DFT results

Q: What does DFT-r2SCAN give for Al₄CO₄ (aluminum tetraoxycarbide) in I4̄?
A: The m_h* along the heaviest direction is 7.09 m0, the energy separation between the highest and second-highest valence bands at the VBM k-point is 0.47 eV, the closest approach in energy of the next band to the lowest conduction band in the vicinity of the CBM is 2.20 eV and the minimum energy spacing between the highest and second-highest valence bands near the band edge is 0.12 eV.

Task: estimate the r2SCAN+rVV10 result for Cd₅Te₄Cl₂ in P4̄m2.
Answer: m_h* along the heaviest direction 21.9 m0, energy separation between the highest and second-highest valence bands at the VBM k-point 0.00 eV, closest approach in energy of the next band to the lowest conduction band in the vicinity of the CBM 1.35 eV, minimum energy spacing between the highest and second-highest valence bands near the band edge 0.00 eV, magnitude of the exchange splitting of the conduction band edge 0.00 eV and energy separation between the VBM and the opposite-spin valence band edge 0.00 eV

Q: What does DFT-r2SCAN give for KMn2SbSe in I4mm?
A: The m_h* along the heaviest direction is 29.98 m0, the energy separation between the highest and second-highest valence bands at the VBM k-point is 0.81 eV, the closest approach in energy of the next band to the lowest conduction band in the vicinity of the CBM is 0.05 eV and the minimum energy spacing between the highest and second-highest valence bands near the band edge is 0.71 eV.

Q: What does DFT-r2SCAN give for hexagonal InGaO₃ in P6₃/mmc?
A: The m_h* along the heaviest direction is 4.09 m0, the energy separation between the highest and second-highest valence bands at the VBM k-point is 0.30 eV, the minimum vertical separation between the two lowest conduction bands near the CBM is 1.92 eV and the minimum energy spacing between the highest and second-highest valence bands near the band edge is 0.02 eV.

Task: estimate the DFT-r2SCAN result for Y₂FeN₃ in Immm.
Answer: m_h* along the heaviest direction 1.58 m0, energy separation between the highest and second-highest valence bands at the VBM k-point 0.16 eV, closest approach in energy of the next band to the lowest conduction band in the vicinity of the CBM 0.09 eV and minimum energy spacing between the highest and second-highest valence bands near the band edge 0.05 eV

Q: What does r2SCAN+rVV10 give for Bi₂CrS₄Cl in C2/m?
A: The m_h* along the heaviest direction is 3.68 m0, the energy separation between the highest and second-highest valence bands at the VBM k-point is 0.25 eV, the closest approach in energy of the next band to the lowest conduction band in the vicinity of the CBM is 0.13 eV and the minimum energy spacing between the highest and second-highest valence bands near the band edge is 0.01 eV.

Q: What does DFT-r2SCAN give for KAgO in Cmme?
A: The m_h* along the heaviest direction is 6.026 m0 and the smallest direct gap between the top two valence bands near the band edge is 0.39 eV.

Task: estimate the DFT-r2SCAN result for BaBi₂O₄ in C2/m.
Answer: m_h* along the heaviest direction 5.92 m0, energy separation between the highest and second-highest valence bands at the VBM k-point 0.15 eV, closest approach in energy of the next band to the lowest conduction band in the vicinity of the CBM 0.37 eV, minimum energy spacing between the highest and second-highest valence bands near the band edge 0.03 eV, mean effective mass m* of the heavier charge carrier 2.16 m0 and mean effective mass ratio max(m_e*, m_h*)/min(m_e*, m_h*) 1.43

Task: estimate the r2SCAN+rVV10 result for Y₄N₂S₃ in P3̄m1.
Answer: m_h* along the heaviest direction 1.46 m0, energy separation between the highest and second-highest valence bands at the VBM k-point 0.19 eV, closest approach in energy of the next band to the lowest conduction band in the vicinity of the CBM 0.53 eV, minimum energy spacing between the highest and second-highest valence bands near the band edge 0.01 eV and limited DOS effective mass of electrons 1.60 m0

Q: What does r2SCAN+rVV10 give for LiAu₃S₂ in Cccm?
A: The m_h* along the heaviest direction is 2.90 m0, the energy separation between the highest and second-highest valence bands at the VBM k-point is 0.82 eV, the closest approach in energy of the next band to the lowest conduction band in the vicinity of the CBM is 0.56 eV and the minimum energy spacing between the highest and second-highest valence bands near the band edge is 0.53 eV.

Q: What does r2SCAN+rVV10 give for CuIn₂Se₃I in P1?
A: The m_h* along the heaviest direction is 4.71 m0, the energy separation between the highest and second-highest valence bands at the VBM k-point is 0.09 eV, the closest approach in energy of the next band to the lowest conduction band in the vicinity of the CBM is 1.19 eV and the minimum energy spacing between the highest and second-highest valence bands near the band edge is 0.06 eV.

Task: estimate the r2SCAN+rVV10 result for ReAlSi in Imm2.
Answer: m_h* along the heaviest direction 14.33 m0, energy separation between the highest and second-highest valence bands at the VBM k-point 0.96 eV, closest approach in energy of the next band to the lowest conduction band in the vicinity of the CBM 0.66 eV, minimum energy spacing between the highest and second-highest valence bands near the band edge 0.77 eV, mean effective mass m* of the heavier charge carrier 0.56 m0 and electron–hole directional contrast 16.3

Task: estimate the DFT-r2SCAN result for NaCrSe₂ in R3̄m.
Answer: m_h* along the heaviest direction 7.14 m0, energy separation between the highest and second-highest valence bands at the VBM k-point 0.00 eV, closest approach in energy of the next band to the lowest conduction band in the vicinity of the CBM 0.83 eV and minimum energy spacing between the highest and second-highest valence bands near the band edge 0.00 eV

Task: estimate the r2SCAN+rVV10 result for BaPb₃Se₄ in I4/mmm.
Answer: m_h* along the heaviest direction 0.23 m0, energy separation between the highest and second-highest valence bands at the VBM k-point 0.33 eV, closest approach in energy of the next band to the lowest conduction band in the vicinity of the CBM 0.11 eV, minimum energy spacing between the highest and second-highest valence bands near the band edge 0.14 eV and mean effective mass m* of the heavier charge carrier 0.21 m0

Task: estimate the DFT-r2SCAN result for SrMgSi in Pnma.
Answer: m_h* along the heaviest direction 0.55 m0, energy separation between the highest and second-highest valence bands at the VBM k-point 0.19 eV, closest approach in energy of the next band to the lowest conduction band in the vicinity of the CBM 0.32 eV, minimum energy spacing between the highest and second-highest valence bands near the band edge 0.00 eV and mean effective mass m* of the heavier charge carrier 0.41 m0

Q: What does r2SCAN+rVV10 give for BiSI (bismuth sulfoiodide) in P3m1?
A: The m_h* along the heaviest direction is 1.59 m0, the energy separation between the highest and second-highest valence bands at the VBM k-point is 0.52 eV, the closest approach in energy of the next band to the lowest conduction band in the vicinity of the CBM is 0.68 eV and the minimum energy spacing between the highest and second-highest valence bands near the band edge is 0.35 eV.

Q: What does DFT-r2SCAN give for Ba₂Mg(BO₃)₂ in R3̄m?
A: The m_h* along the heaviest direction is 6.99 m0, the energy separation between the highest and second-highest valence bands at the VBM k-point is 0.40 eV, the closest approach in energy of the next band to the lowest conduction band in the vicinity of the CBM is 0.01 eV and the minimum energy spacing between the highest and second-highest valence bands near the band edge is 0.21 eV.

Q: What does DFT-r2SCAN give for Na₂MgSnS₄ in P2/m?
A: The m_h* along the heaviest direction is 14.01 m0, the energy separation between the highest and second-highest valence bands at the VBM k-point is 0.25 eV, the minimum vertical separation between the two lowest conduction bands near the CBM is 3.38 eV, the minimum energy spacing between the highest and second-highest valence bands near the band edge is 0.11 eV, the magnitude of the exchange splitting of the conduction band edge is 0.00 eV and the energy separation between the VBM and the opposite-spin valence band edge is 0.00 eV.

Task: estimate the r2SCAN+rVV10 result for AgMgInTe₃ in Cm.
Answer: m_h* along the heaviest direction 32.32 m0, energy separation between the highest and second-highest valence bands at the VBM k-point 1.13 eV, closest approach in energy of the next band to the lowest conduction band in the vicinity of the CBM 1.66 eV and minimum energy spacing between the highest and second-highest valence bands near the band edge 0.27 eV

Task: estimate the r2SCAN+rVV10 result for In₂SCl₃ in R3̄m.
Answer: m_h* along the heaviest direction 4.11 m0, energy separation between the highest and second-highest valence bands at the VBM k-point 2.26 eV, closest approach in energy of the next band to the lowest conduction band in the vicinity of the CBM 0.40 eV, minimum energy spacing between the highest and second-highest valence bands near the band edge 2.08 eV and average in-plane m_h* 1.62 m0

Q: What does DFT-r2SCAN give for Sr₆Si₂NH in R3̄?
A: The m_h* along the heaviest direction is 0.52 m0, the energy separation between the highest and second-highest valence bands at the VBM k-point is 0.00 eV, the closest approach in energy of the next band to the lowest conduction band in the vicinity of the CBM is 0.00 eV, the minimum energy spacing between the highest and second-highest valence bands near the band edge is 0.00 eV and the mean effective mass m* of the heavier charge carrier is 0.41 m0.

Task: estimate the DFT-r2SCAN result for CaSc2O4 in Fd-3m.
Answer: m_h* along the heaviest direction 1.88 m0, energy separation between the highest and second-highest valence bands at the VBM k-point 0.00 eV, closest approach in energy of the next band to the lowest conduction band in the vicinity of the CBM 0.00 eV, minimum energy spacing between the highest and second-highest valence bands near the band edge 0.00 eV, magnitude of the exchange splitting of the conduction band edge 0.00 eV and energy separation between the VBM and the opposite-spin valence band edge 0.00 eV

Task: estimate the DFT-r2SCAN result for TlCuZrSe₃ in Cmcm.
Answer: m_h* along the heaviest direction 32.71 m0, energy separation between the highest and second-highest valence bands at the VBM k-point 0.31 eV, closest approach in energy of the next band to the lowest conduction band in the vicinity of the CBM 0.00 eV, minimum energy spacing between the highest and second-highest valence bands near the band edge 0.24 eV, magnitude of the exchange splitting of the conduction band edge 0.00 eV and energy separation between the VBM and the opposite-spin valence band edge 0.00 eV

Task: estimate the DFT-r2SCAN result for Sr₂HfSnO₆ in P2₁/m.
Answer: m_h* along the heaviest direction 6.03 m0, energy separation between the highest and second-highest valence bands at the VBM k-point 0.15 eV, closest approach in energy of the next band to the lowest conduction band in the vicinity of the CBM 1.21 eV, minimum energy spacing between the highest and second-highest valence bands near the band edge 0.02 eV, magnitude of the exchange splitting of the conduction band edge 0.00 eV and energy separation between the VBM and the opposite-spin valence band edge 0.00 eV

Q: What does DFT-r2SCAN give for RaBe₃O₄ in P6̄2c?
A: The m_h* along the heaviest direction is 2.55 m0, the energy separation between the highest and second-highest valence bands at the VBM k-point is 0.33 eV, the closest approach in energy of the next band to the lowest conduction band in the vicinity of the CBM is 0.38 eV and the minimum energy spacing between the highest and second-highest valence bands near the band edge is 0.12 eV.

Task: estimate the DFT-r2SCAN result for CrSeI in F4̄3m.
Answer: m_h* along the heaviest direction 3.61 m0, energy separation between the highest and second-highest valence bands at the VBM k-point 0.00 eV, closest approach in energy of the next band to the lowest conduction band in the vicinity of the CBM 0.31 eV and minimum energy spacing between the highest and second-highest valence bands near the band edge 0.00 eV

Q: What does r2SCAN+rVV10 give for BiMg₃Br₃ in Pm3̄m?
A: The m_h* along the heaviest direction is 0.62 m0, the energy separation between the highest and second-highest valence bands at the VBM k-point is 0.00 eV, the closest approach in energy of the next band to the lowest conduction band in the vicinity of the CBM is 0.00 eV, the minimum energy spacing between the highest and second-highest valence bands near the band edge is 0.00 eV, the max(m_e*, m_h*) over all directions is 0.62 m0 and the greater of the density-of-states masses m_de and m_dh is 1.49 m0.

Q: What does DFT-r2SCAN give for cubic CdO2 in Pa-3?
A: The m_h* along the heaviest direction is 1.24 m0, the energy separation between the highest and second-highest valence bands at the VBM k-point is 0.00 eV, the closest approach in energy of the next band to the lowest conduction band in the vicinity of the CBM is 1.11 eV, the minimum energy spacing between the highest and second-highest valence bands near the band edge is 0.00 eV, the magnitude of the exchange splitting of the conduction band edge is 0.00 eV and the energy separation between the VBM and the opposite-spin valence band edge is 0.00 eV.

Task: estimate the DFT-r2SCAN result for ZrIBr in Pnma.
Answer: m_h* along the heaviest direction 1.27 m0, energy separation between the highest and second-highest valence bands at the VBM k-point 0.39 eV, closest approach in energy of the next band to the lowest conduction band in the vicinity of the CBM 0.00 eV, minimum energy spacing between the highest and second-highest valence bands near the band edge 0.13 eV, larger of mean m_e* and mean m_h* at the r²SCAN level 1.08 m0 and contrast in directionality between electrons and holes from r²SCAN 14.8

Task: estimate the r2SCAN+rVV10 result for LiBaSb in P6₃/mmc.
Answer: m_h* along the heaviest direction 0.49 m0, energy separation between the highest and second-highest valence bands at the VBM k-point 0.02 eV, closest approach in energy of the next band to the lowest conduction band in the vicinity of the CBM 0.37 eV, minimum energy spacing between the highest and second-highest valence bands near the band edge 0.00 eV, mean effective mass m* of the heavier charge carrier 0.43 m0 and electron–hole directional contrast 3.9

Task: estimate the DFT-r2SCAN result for Tl3AsO4 in P63.
Answer: m_h* along the heaviest direction 2.40 m0, energy separation between the highest and second-highest valence bands at the VBM k-point 0.23 eV, closest approach in energy of the next band to the lowest conduction band in the vicinity of the CBM 0.65 eV, minimum energy spacing between the highest and second-highest valence bands near the band edge 0.01 eV, magnitude of the exchange splitting of the conduction band edge 0.00 eV and energy separation between the VBM and the opposite-spin valence band edge 0.00 eV

Task: estimate the DFT-r2SCAN result for Sr₂AlSbO₆ in P3̄m1.
Answer: m_h* along the heaviest direction 3.54 m0, energy separation between the highest and second-highest valence bands at the VBM k-point 0.18 eV, closest approach in energy of the next band to the lowest conduction band in the vicinity of the CBM 0.62 eV, minimum energy spacing between the highest and second-highest valence bands near the band edge 0.01 eV, magnitude of the exchange splitting of the conduction band edge 0.00 eV and energy separation between the VBM and the opposite-spin valence band edge 0.00 eV